{"formula": "ThCr2Si2-type Co2LaP2", "xc": "r2SCAN", "√⟨u_c²⟩ of La at 298 K [Å]": 0.083, "root-mean-square displacement of lanthanum perpendicular to the c axis at 298 K [Å]": 0.075, "√⟨u_c²⟩ of Co at 298 K [Å]": 0.088, "root-mean-square displacement of cobalt perpendicular to the c axis at 298 K [Å]": 0.066, "√⟨u_c²⟩ of P at 298 K [Å]": 0.081, "root-mean-square displacement of phosphorus perpendicular to the c axis at 298 K [Å]": 0.071}
{"formula": "Fe2Se3", "sg": "C2/m", "xc": "r2SCAN", "rms displacement of Fe along the a axis at 298 K [Å]": 0.125, "rms displacement u_rms of Fe along [010] at T = 298 K [Å]": 0.125, "√⟨u_c²⟩ of Fe at 298 K [Å]": 0.122, "rms displacement of Se along the a axis at 298 K [Å]": 0.113, "rms displacement u_rms of Se along [010] at T = 298 K [Å]": 0.094, "√⟨u_c²⟩ of Se at 298 K [Å]": 0.107}
{"formula": "La2MnTiO6", "sg": "P21/c", "xc": "r²SCAN+U", "rms displacement of La along the a axis at 298 K [Å]": 0.076, "rms displacement u_rms of La along [010] at T = 298 K [Å]": 0.077, "√⟨u_c²⟩ of La at 298 K [Å]": 0.076, "rms displacement of Mn along the a axis at 298 K [Å]": 0.072, "rms displacement u_rms of Mn along [010] at T = 298 K [Å]": 0.073, "√⟨u_c²⟩ of Mn at 298 K [Å]": 0.073}
{"formula": "BeCrDy3S7", "sg": "P63, hexagonal", "xc": "r2SCAN", "√⟨u_c²⟩ of Dy at 298 K [Å]": 0.088, "root-mean-square displacement of dysprosium perpendicular to the c axis at 298 K [Å]": 0.088, "√⟨u_c²⟩ of Be at 298 K [Å]": 0.087, "root-mean-square displacement of beryllium perpendicular to the c axis at 298 K [Å]": 0.098, "√⟨u_c²⟩ of Cr at 298 K [Å]": 0.074, "root-mean-square displacement of chromium perpendicular to the c axis at 298 K [Å]": 0.075}
{"formula": "BaBi3Fe3O12Ti", "sg": "R3, rhombohedral", "xc": "r²SCAN+U", "√⟨u_c²⟩ of Ba at 298 K [Å]": 0.079, "root-mean-square displacement of barium perpendicular to the c axis at 298 K [Å]": 0.074, "√⟨u_c²⟩ of Bi at 298 K [Å]": 0.072, "root-mean-square displacement of bismuth perpendicular to the c axis at 298 K [Å]": 0.094, "√⟨u_c²⟩ of Fe at 298 K [Å]": 0.072, "root-mean-square displacement of iron perpendicular to the c axis at 298 K [Å]": 0.074}
{"formula": "Mn2Ge3O8", "sg": "C2/m", "xc": "r²SCAN+U", "rms displacement of O along the a axis at 298 K [Å]": 0.075, "rms displacement u_rms of O along [010] at T = 298 K [Å]": 0.071, "√⟨u_c²⟩ of O at 298 K [Å]": 0.071}
{"formula": "In2CrTiF8", "sg": "P-1", "xc": "r²SCAN+U+rVV10", "rms displacement of Ti along the a axis at 298 K [Å]": 0.079, "rms displacement u_rms of Ti along [010] at T = 298 K [Å]": 0.111, "√⟨u_c²⟩ of Ti at 298 K [Å]": 0.080, "rms displacement of F along the a axis at 298 K [Å]": 0.119, "rms displacement u_rms of F along [010] at T = 298 K [Å]": 0.136, "√⟨u_c²⟩ of F at 298 K [Å]": 0.124}
{"formula": "CrNdOSe2", "sg": "C2/m, monoclinic", "xc": "r2SCAN", "rms displacement of Nd along the a axis at 298 K [Å]": 0.081, "rms displacement u_rms of Nd along [010] at T = 298 K [Å]": 0.066, "√⟨u_c²⟩ of Nd at 298 K [Å]": 0.074, "rms displacement of Cr along the a axis at 298 K [Å]": 0.068, "rms displacement u_rms of Cr along [010] at T = 298 K [Å]": 0.071, "√⟨u_c²⟩ of Cr at 298 K [Å]": 0.074}
{"formula": "Fe6Ge6Zr", "sg": "P6/mmm, hexagonal", "xc": "r2SCAN", "√⟨u_c²⟩ of Zr at 298 K [Å]": 0.067, "root-mean-square displacement of zirconium perpendicular to the c axis at 298 K [Å]": 0.064, "√⟨u_c²⟩ of Fe at 298 K [Å]": 0.063, "root-mean-square displacement of iron perpendicular to the c axis at 298 K [Å]": 0.065, "√⟨u_c²⟩ of Ge at 298 K [Å]": 0.061, "root-mean-square displacement of germanium perpendicular to the c axis at 298 K [Å]": 0.077}
{"formula": "EuIr2P2", "sg": "P3221, trigonal", "xc": "r2SCAN", "√⟨u_c²⟩ of Eu at 298 K [Å]": 0.082, "root-mean-square displacement of europium perpendicular to the c axis at 298 K [Å]": 0.085, "√⟨u_c²⟩ of Ir at 298 K [Å]": 0.061, "root-mean-square displacement of iridium perpendicular to the c axis at 298 K [Å]": 0.069, "√⟨u_c²⟩ of P at 298 K [Å]": 0.067, "root-mean-square displacement of phosphorus perpendicular to the c axis at 298 K [Å]": 0.071}
{"formula": "K2Co(H2P2O7)2·2H2O", "sg": "P-1, triclinic", "xc": "r²SCAN+U", "rms displacement of K along the a axis at 298 K [Å]": 0.166, "rms displacement u_rms of K along [010] at T = 298 K [Å]": 0.163, "√⟨u_c²⟩ of K at 298 K [Å]": 0.155, "rms displacement of Co along the a axis at 298 K [Å]": 0.109, "rms displacement u_rms of Co along [010] at T = 298 K [Å]": 0.107, "√⟨u_c²⟩ of Co at 298 K [Å]": 0.102}
{"formula": "Cu2HgGeSeS3", "sg": "Cm", "xc": "r2SCAN", "rms displacement of Ge along the a axis at 298 K [Å]": 0.089, "rms displacement u_rms of Ge along [010] at T = 298 K [Å]": 0.093, "√⟨u_c²⟩ of Ge at 298 K [Å]": 0.091, "rms displacement of Se along the a axis at 298 K [Å]": 0.096, "rms displacement u_rms of Se along [010] at T = 298 K [Å]": 0.107, "√⟨u_c²⟩ of Se at 298 K [Å]": 0.109}
{"formula": "KMo5O13", "sg": "P21, monoclinic", "xc": "r²SCAN+U", "rms displacement of K along the a axis at 298 K [Å]": 0.161, "rms displacement u_rms of K along [010] at T = 298 K [Å]": 0.103, "√⟨u_c²⟩ of K at 298 K [Å]": 0.152, "rms displacement of Mo along the a axis at 298 K [Å]": 0.067, "rms displacement u_rms of Mo along [010] at T = 298 K [Å]": 0.067, "√⟨u_c²⟩ of Mo at 298 K [Å]": 0.068}
{"formula": "B12Cs3H12I", "sg": "R-3m, rhombohedral", "xc": "r2SCAN", "√⟨u_c²⟩ of Cs at 298 K [Å]": 0.202, "root-mean-square displacement of cesium perpendicular to the c axis at 298 K [Å]": 0.220, "√⟨u_c²⟩ of B at 298 K [Å]": 0.159, "root-mean-square displacement of boron perpendicular to the c axis at 298 K [Å]": 0.157, "√⟨u_c²⟩ of H at 298 K [Å]": 0.221, "root-mean-square displacement of hydrogen perpendicular to the c axis at 298 K [Å]": 0.216}
{"formula": "Ag2O7Ru2", "sg": "C2/m, monoclinic", "xc": "r2SCAN", "rms displacement of O along the a axis at 298 K [Å]": 0.123, "rms displacement u_rms of O along [010] at T = 298 K [Å]": 0.179, "√⟨u_c²⟩ of O at 298 K [Å]": 0.161}
{"formula": "CuNiSb2", "sg": "P-3m1, trigonal", "xc": "r2SCAN", "√⟨u_c²⟩ of Ni at 298 K [Å]": 0.081, "root-mean-square displacement of nickel perpendicular to the c axis at 298 K [Å]": 0.087, "√⟨u_c²⟩ of Cu at 298 K [Å]": 0.082, "root-mean-square displacement of copper perpendicular to the c axis at 298 K [Å]": 0.112, "√⟨u_c²⟩ of Sb at 298 K [Å]": 0.086, "root-mean-square displacement of antimony perpendicular to the c axis at 298 K [Å]": 0.081}